Within HSE06 ΔSCF on r²SCAN geometries, a pair made of a phosphorus-on-indium antisite and a phosphorus-on-indium antisite in zinc-blende InP (charge -2, atom: P with 3 In at 2.52 to 2.53 Å, 2.2 Å from the defect) (remark: such values missed their lab check, which had only other elements; one k-point can split like atoms by about 0.3 eV) is found to have a core-level P 2p binding-energy shift (relative to the perfect crystal) of -1.01 eV.